Computed values

According to r2SCAN+U, cubic Mo1 O6 Sc3 in Ia-3, no. 206 (element: O) has a formation energy of a surface O vacancy of 6.02 eV. According to DFT-HSE06, SmBiS3 in Pnma (remark: 4f levels left out) has a calculated band gap of 2.29 eV.